DFT results

We ran DFT-LDA on polar orthorhombic (Pca21) HfO2 with Gd on 6.25% of the cation sites and compensating vacancies on 1.56% of the O sites ((001) film at +1% biaxial strain, one quasi-random Hf30Gd2O63 cell, single domain, axis 1 the long one and 3 along the polarization as counted from fluorite) (remark: not checked against measurements) and found that its second-order elastic constant C11 is 366 GPa, its second-order elastic constant C22 is 386 GPa, its second-order elastic constant C33 is 367 GPa, its second-order elastic constant C23 is 126 GPa, its second-order elastic constant C13 is 118 GPa and its second-order elastic constant C12 is 140 GPa.
We ran DFT-LDA on scandium-doped wurtzite AlN (29.2% of cation sites) (0 GPa, Al$_{34}$Sc$_{14}$N$_{48}$ quasirandom supercell, single configuration, one polar domain) and found that its second-order elastic constant C11 is 319 GPa, its second-order elastic constant C12 is 156 GPa, its second-order elastic constant C13 is 139 GPa, its second-order elastic constant C33 is 214 GPa and its second-order elastic constant C44 is 102 GPa.
We ran DFT (PBEsol) on La,Ta-codoped polar orthorhombic Hf$_{0.5}$Zr$_{0.5}$O$_2$ (Pca2₁) with 6.25% La and 6.25% Ta on the cation sites (stress-free, one Hf$_{14}$Zr$_{14}$La$_2$Ta$_2$O$_{64}$ SQS, monodomain, 1 = long axis, 3 = polarization direction with fluorite as the nonpolar reference) (remark: not checked against measurements) and found that its second-order elastic constant C11 is 346 GPa, its second-order elastic constant C22 is 374 GPa, its second-order elastic constant C33 is 356 GPa, its second-order elastic constant C23 is 129 GPa, its second-order elastic constant C13 is 111 GPa and its second-order elastic constant C12 is 142 GPa.
When HfO$_2$ in the polar orthorhombic (Pca2₁) phase with anion-site N (9.38%) and compensating vacancies on 4.69% of the O sites (zero external stress, Hf$_{32}$O$_{55}$N$_6$ periodic cell, one domain, index 1 for the long axis and 3 for the polar axis, pointing along P relative to fluorite) is calculated with DFT-LDA (remark: not checked against measurements), the second-order elastic constant C11 is 401 GPa, the second-order elastic constant C22 is 418 GPa, the second-order elastic constant C33 is 444 GPa, the second-order elastic constant C23 is 154 GPa, the second-order elastic constant C13 is 133 GPa and the second-order elastic constant C12 is 163 GPa.